SrPt3Cu2 (space group P6/mmm); TM; ΔEf: -0.4 eV/atom
Ca4Pt (space group Pm-3m); HSE06; ΔEf: -0.4 eV/atom
TaNbAsBi (space group Pmm2); PET-OMAD-S (machine-learned potential); ΔEf: -0.1 eV/atom
Zn6S3Se2Te (space group P31m); r2SCAN; ΔEf: -0.8 eV/atom
ordered Ta0.5Nb0.5N (space group Cmc21); LDA; ΔEf: -1.6 eV/atom
Sr2Y2CuAgSe6 (space group Amm2); PBEsol; ΔEf: -1.6 eV/atom
ordered Sn0.25Ge0.5Si0.25O2 (space group P-4); AM05 (remark: doubtful: it includes the strain energy of another functional's geometry); ΔEf: -1.8 eV/atom
Ba2AlTaO6 (barium aluminum tantalate) (space group P4/mmm); LDA (remark: doubtful: it includes the strain energy of another functional's geometry); ΔEf: -3.3 eV/atom
L21 ZrCu2In; PBEsol; ΔEf: -0.3 eV/atom
BaSrPb2O6 (space group Imm2); LDA (remark: doubtful: it includes the strain energy of another functional's geometry); ΔEf: -2.0 eV/atom
ordered Mg0.25Hg0.5Zn0.25Se0.25Te0.75 (space group Cm); LDA (remark: doubtful: it includes the strain energy of another functional's geometry); ΔEf: -0.4 eV/atom
ordered W1.5Mo0.5Ru (space group P4/mmm); SCAN; ΔEf: 0.2 eV/atom
CuInC4N4 (space group P-43m); PBEsol; ΔEf: 0.5 eV/atom
B3GaSb4 (space group P3m1); r²SCAN+D4 (remark: doubtful: it includes the strain energy of another functional's geometry); ΔEf: 0.3 eV/atom
TlO (space group I4/mmm); PBEsol; ΔEf: -0.7 eV/atom
CaZn2Si (space group R-3m); PET-MAD-S 1.6 (machine-learned potential); ΔEf: -0.2 eV/atom
LiTaF6 (space group Fm-3m); LDA; ΔEf: -3.4 eV/atom
Pt2LiB (space group P-3m1); LDA; ΔEf: -0.3 eV/atom
NaO3 (sodium ozonide) (space group Imm2); PBEsol; ΔEf: -0.6 eV/atom
Rb2MnBr4 (space group I4/mmm); PBEsol (remark: not the ground state); ΔEf: -1.4 eV/atom
GaAl2N2P (space group P3m1); r2SCAN; ΔEf: -0.7 eV/atom
ordered Mg0.5Cd0.5S0.25Te0.75 (space group Pmm2); r²SCAN-L; ΔEf: -0.9 eV/atom
ScZrP (space group P4/nmm); rVV10 (remark: doubtful: it includes the strain energy of another functional's geometry); ΔEf: -0.9 eV/atom
WPt5 (space group R32); PBEsol; ΔEf: -0.2 eV/atom
BaCdSe2O6 (space group R-3); SCAN+rVV10; ΔEf: -1.7 eV/atom
Cs2TaOI4Br (space group I4mm); r²SCAN+D3(BJ)-ATM; ΔEf: -1.7 eV/atom
LaAg4 (space group I4/mmm); PBEsol; ΔEf: -0.2 eV/atom
CuSbS (space group Pmn21); GAM; ΔEf: 0.1 eV/atom
MnRu3Ga2 (space group P-3m1); LDA; ΔEf: -0.2 eV/atom
Ba2TiS2Se2 (space group I4/mmm); LDA (remark: doubtful: it includes the strain energy of another functional's geometry); ΔEf: -2.0 eV/atom
MgIn2O4 (space group Cmcm); r2SCAN; ΔEf: -2.0 eV/atom
Cu3Al5 (space group P2/m); HSE06; ΔEf: -0.1 eV/atom